Simulation summary

| crystal | symmetry | theory | formation energy [eV per atom] |
|---|---|---|---|
| In6Se3S2 | R-3m, rhombohedral | r2SCAN+rVV10 | -0.53 |
| Na2UTiN4 | P2/m | r2SCAN meta-GGA | -1.20 |
| Au5SiSb | P4/mmm, tetragonal | r2SCAN meta-GGA | 0.06 |
| FrNbO3 | P-1, triclinic | r2SCAN meta-GGA | -2.69 |
| LaMg2InGe | I4mm, tetragonal | r2SCAN meta-GGA | -0.52 |
| Fe5Co | P-3m1, trigonal | r2SCAN meta-GGA | -0.08 |
| Np2PON | P3m1 | r2SCAN meta-GGA | -2.17 |
| MgPd2F8 | C2/m | r2SCAN meta-GGA | -2.04 |